{"formula": "WNbNaO₆", "sg": "P-42₁m, No. 113", "xc": "r²SCAN", "mh* (harmonic average over directions) [m_0]": 3.371}
{"formula": "Hf₅As₄", "sg": "I4/m, No. 87", "xc": "HSE", "theoretical bandgap energy [eV]": 0.00}
{"formula": "SnHfSSe₃", "sg": "Cm, No. 8", "xc": "MACE-MPA-0 (machine-learned potential)", "remark": "doubtful: it includes the strain energy of another functional's geometry", "enthalpy of formation [eV per atom]": -0.83}
{"formula": "Ni₂TaHg", "sg": "P4/mmm, No. 123", "xc": "HSE", "remark": "without LO-TO splitting", "top zone-centre optical mode [cm-1]": 230}
{"formula": "CrPt2Al", "sg": "P4/mmm", "xc": "v2-sregTM", "DOS within ~0.4 eV of EF [states/eV per atom]": 0.425, "largest on-site spin moment [μB]": 3.360}
{"formula": "Ni₇ScZr", "sg": "Cm, No. 8", "xc": "SevenNet-l3i5 (machine-learned potential)", "remark": "without LO-TO splitting", "top zone-centre optical mode [cm-1]": 358}
{"formula": "MgZrHg", "sg": "P4/nmm", "xc": "HSE", "lowest Γ-point phonon frequency excluding acoustic modes (imaginary reported as negative) [cm-1]": 48.20}
{"formula": "bismuth selenide", "sg": "P31c, No. 159", "case": "-1% biaxial strain in the (10-10) plane", "xc": "r²SCAN", "strain energy per atom [meV/atom]": 0.914, "average in-plane normal stress (+ tensile, − compressive) [GPa]": -0.460}